Simulation summary

1. reaction Ru(CH2CHCHCH2)(CO)3(g) + 0.6136 chd(g) → Ru(s) + 21/22 C6H6(g) + 19/22 CH2CHCHCH2(g) + 3/2 CO2(g), chd: 1,3-cyclohexadiene: CCSD(T) with measured sublimation enthalpies heat of reaction at 298 K (ΔH) -0.78 eV